Simulation summary

- Al-doped polar orthorhombic HfO2 (Pca2₁) with Al on 6.25% of cation sites and charge-compensating vacancies on 1.56% of O sites, (001) film at -3% biaxial strain, one quasi-random Hf30Al2O63 cell, uniform polarization reversal with the polar and spacer layers swapping roles: DFT-LDA (remark: not checked against measurements) switching barrier 68.4 meV per formula unit, energy of the reversed state relative to the start, with the dopants left in place 38.1 meV per formula unit, spontaneous polarization (half the charge switched along c) 55.8 μC/cm²
- Pca21-phase HfO2 with yttrium on 6.25% of its cation sites, 1.56% of its O sites vacant to compensate and a further 1.56% vacant without compensation, stress-free, one quasi-random Hf30Y2O62 cell, uniform polarization reversal with oxygen crossing the cation planes, through Pbcm: r2SCAN meta-GGA (remark: not checked against measurements) switching barrier 176.6 meV per formula unit, energy of the reversed state relative to the start, with the dopants left in place 12.2 meV per formula unit, spontaneous polarization (half the charge switched along c) 68.5 μC/cm²